First-principles data

Bi2Sb2S3Te3 (Cm), sheet, 1 layer by r²SCAN+rVV10 (remark: doubtful) → electron affinity (EA) 4.61 eV
SnGeSeTe (R3m, No. 160), (11$\bar{2}$0)-oriented surface, slab thickness = 8.3 Å by PBEsol → ionization energy 4.67 eV
Bi$_2$Te$_3$ (R$\bar{3}$m, No. 166), free-standing 2D crystal, 1L by PBEsol+D3(BJ) → electron affinity (EA) 4.40 eV [measured: Bi2Te3 (R-3m): electron affinity = 5.2 eV]
Cs$_2$TeBrCl$_5$ (I4mm, No. 107) by r2SCAN (remark: doubtful: it includes the strain energy of another functional's geometry) → formation energy from the elements -1.51 eV per atom
Ge$_2$SeS$_3$ (Cm, No. 8) by r²SCAN+D3(BJ) (remark: doubtful: it includes the strain energy of another functional's geometry) → formation energy from the elements -0.40 eV per atom
AlBN$_2$ (P$\bar{4}$m2, No. 115) by PW91 → volume per atom 8.2 Å³ per atom
OsRuFe$_6$C$_8$ (R3, No. 146) by vdW-DF-cx (remark: doubtful: it includes the strain energy of another functional's geometry) → formation energy from the elements 0.49 eV per atom
GaAl$_3$P$_2$Sb$_2$ (P$\bar{4}$m2, No. 115), S$_{\mathrm{P}}$, sublattice concentration 1/8 by PBE → ΔE$_{sub}$ 0.29 eV
6H-SiC (P63mc), Al substituting for Si (site 1 of 3), 1 in 24 by LDA → theoretical largest energy gap near the Fermi level 1.785 eV, theoretical HOMO-LUMO energy gap ΔE$_{HL}$ 0.000 eV [measured: undoped SiC (α (mainly 6H), P63mc): band gap = 2.86 eV (298 K)]
YPtBi (F$\bar{4}$3m, No. 216), Co$_{\mathrm{Pt}}$, sublattice concentration 1/8 by r2SCAN → cell parameter a 6.677 Å, doped-site bond distance d$_{avg}$, averaged over the 8 nearest neighbours 2.815 Å, ΔV/V (per-atom volumes) -1.282 %
ScAgGe, slab cut parallel to the (10$\bar{1}$0) plane, around 8 Å in thickness, indices relative to the ordered structure's axes, outermost Ag exchanged for Au by PBEsol → nearest-neighbor distance averaged over all atoms 2.655 Å, distance between the outermost atomic planes 6.385 Å, d$_{NN}$ between a substituted site and the rest of the film 2.567 Å
TaMoCN (P3m1, No. 156), (11$\bar{2}$0)-oriented surface, slab thickness = 4.4 Å by r²SCAN+SOC → WF 4.01 eV